Simulation summary

Within scalar-relativistic r²SCAN, an isolated pair of neutral Nb and Au atoms (lowest electronic state found, the interaction energy over the bare nuclei's repulsion) (remark: not checked against measurements) is found to have a screening function (1.4 Å apart) of 0.00120, a screening function (1.5 Å apart) of 0.000808, a screening function (1.6 Å apart) of 0.000527, a screening function (1.8 Å apart) of 0.000178, a screening function (2 Å apart) of -4.45e-06 and a screening function (2.2 Å apart) of -9.75e-05. Within scalar-relativistic r²SCAN, a single gas-phase pair of neutral Cl and La atoms (pair potential normalized to the Coulomb repulsion of the bare nuclei, lowest electronic state obtained) (remark: not checked against measurements) is found to have a screening function (0.6 Å apart) of 0.0405, a screening function (0.7 Å apart) of 0.0285, a screening function (0.8 Å apart) of 0.0210 and a screening function (0.9 Å apart) of 0.0158. a single gas-phase pair of neutral N and Kr atoms (pair potential normalized to the Coulomb repulsion of the bare nuclei, lowest electronic state obtained) was studied in scalar-relativistic r²SCAN (remark: not checked against measurements), where its screening function (0.4 Å apart) equals 0.113, its screening function (0.45 Å apart) equals 0.0921, its screening function (0.5 Å apart) equals 0.0759, its screening function (0.6 Å apart) equals 0.0536, its screening function (0.7 Å apart) equals 0.0386 and its screening function (0.8 Å apart) equals 0.0271. Within scalar-relativistic r²SCAN, a single gas-phase pair of neutral He and Kr atoms (pair potential normalized to the Coulomb repulsion of the bare nuclei, lowest electronic state obtained) (remark: this method missed its lab check on noble gases' repulsion below 80 eV) is found to have a screening function (0.07 Å apart) of 0.586, a screening function (0.1 Å apart) of 0.491, a screening function (0.125 Å apart) of 0.427, a screening function (0.15 Å apart) of 0.372, a screening function (0.2 Å apart) of 0.285 and a screening function (0.25 Å apart) of 0.224. Within scalar-relativistic r²SCAN, a single gas-phase pair of neutral Na and Tl atoms (pair potential normalized to the Coulomb repulsion of the bare nuclei, lowest electronic state obtained) (remark: not checked against measurements) is found to have a screening function (0.25 Å apart) of 0.166, a screening function (0.3 Å apart) of 0.128, a screening function (0.35 Å apart) of 0.101, a screening function (0.4 Å apart) of 0.0807, a screening function (0.45 Å apart) of 0.0652 and a screening function (0.5 Å apart) of 0.0529. a single gas-phase pair of neutral Li and Tc atoms (pair potential normalized to the Coulomb repulsion of the bare nuclei, lowest electronic state obtained) was studied in scalar-relativistic r²SCAN (remark: not checked against measurements; r2SCAN's free Tc atom has a configuration that isn't the lowest in CCSD(T)), where its screening function (2 Å apart) equals -0.000420 and its screening function (2.2 Å apart) equals -0.00108. a single gas-phase pair of neutral Mn and Ru atoms (pair potential normalized to the Coulomb repulsion of the bare nuclei, lowest electronic state obtained) was studied in scalar-relativistic r²SCAN (remark: not checked against measurements), where its screening function (2 Å apart) equals -0.000207. Within scalar-relativistic r²SCAN, an isolated pair of neutral Be and Os atoms (lowest electronic state found, the interaction energy over the bare nuclei's repulsion) (remark: not checked against measurements) is found to have a screening function (0.15 Å apart) of 0.304, a screening function (0.2 Å apart) of 0.224, a screening function (0.25 Å apart) of 0.170, a screening function (0.3 Å apart) of 0.134, a screening function (0.35 Å apart) of 0.106 and a screening function (0.4 Å apart) of 0.0847. a single gas-phase pair of neutral Li and Be atoms (pair potential normalized to the Coulomb repulsion of the bare nuclei, lowest electronic state obtained) was studied in scalar-relativistic r²SCAN (remark: not checked against measurements), where its screening function (0.6 Å apart) equals 0.116, its screening function (0.7 Å apart) equals 0.0872, its screening function (0.8 Å apart) equals 0.0689, its screening function (0.9 Å apart) equals 0.0570, its screening function (1 Å apart) equals 0.0489 and its screening function (1.1 Å apart) equals 0.0426. Within scalar-relativistic r²SCAN, an isolated pair of neutral P and Cu atoms (lowest electronic state found, the interaction energy over the bare nuclei's repulsion) (remark: not checked against measurements) is found to have a screening function (1.1 Å apart) of 0.00608, a screening function (1.2 Å apart) of 0.00408, a screening function (1.3 Å apart) of 0.00262, a screening function (1.4 Å apart) of 0.00154, a screening function (1.5 Å apart) of 0.000747 and a screening function (1.6 Å apart) of 0.000167. an isolated pair of neutral He and Nb atoms (lowest electronic state found, the interaction energy over the bare nuclei's repulsion) was studied in scalar-relativistic r²SCAN (remark: not checked against measurements), where its screening function (0.07 Å apart) equals 0.578, its screening function (0.1 Å apart) equals 0.482, its screening function (0.125 Å apart) equals 0.418, its screening function (0.15 Å apart) equals 0.363, its screening function (0.2 Å apart) equals 0.282 and its screening function (0.25 Å apart) equals 0.227. Within scalar-relativistic r²SCAN, an isolated pair of neutral Ga atoms (lowest electronic state found, the interaction energy over the bare nuclei's repulsion) (remark: not checked against measurements) is found to have a screening function (1.2 Å apart) of 0.00337, a screening function (1.3 Å apart) of 0.00231, a screening function (1.4 Å apart) of 0.00156, a screening function (1.5 Å apart) of 0.00103, a screening function (1.6 Å apart) of 0.000644 and a screening function (1.8 Å apart) of 0.000158.